[LAK on r2SCAN geometries] InGaZnO4 in a low-density amorphous state at 5.24 g/cm³, O atom (bonded to 1 In, 2 Ga and 1 Zn at 1.87 to 2.37 Å), pristine, quenched model 6 (remark: such values missed their lab check; a learned potential made the glass; the sign means little, as η is near 1): ¹⁷O NMR quadrupolar coupling parameter C_Q = 2.57 MHz
[r2SCAN+rVV10] SiO2 (amorphous, dried, strained and exposed Si, free OH: 1.4/nm²), O atom (in CHO2; bonded to C; accepting an H bond from O) of reacted HCOOH (split into CHO2 (on Si) and H (on O)), surface coverage 0.69 nm⁻² (remark: one small patch, and a learned potential made the glass; the surface is metastable, as it has a lower form; other products may be lower): O–C bond length = 1.20 Å, H-bond distance as acceptor, measured to the H on the donor O = 2.03 Å, perpendicular height above the outermost heavy atom of the adsorbate-free substrate = 0.9 Å